DFT results

Within r²SCAN, trigonal S$_{9}$Sc$_{4}$Y$_{2}$ [P$\bar{3}$c1] is found to have a calculated energy gap of 2.18 eV.

Within r²SCAN, orthorhombic Cu$_{3}$Si [Imm2] is found to have a ⟨q$_{Bader}$⟩(Cu) of -0.01 e and a ⟨q$_{Bader}$⟩(Si) of 0.04 e.

tetragonal Cu$_{2}$MgSe$_{4}$Sn [P$\bar{4}$2m] was studied in r²SCAN, where its occupied Se 4p band centre relative to E$_{F}$ equals -3.51 eV.

Within r2SCAN+rVV10, monoclinic Cl$_{5}$ILa$_{2}$ [Pm] is found to have a centre of gravity of the occupied Cl 3p states with respect to the top of the valence band of -2.19 eV.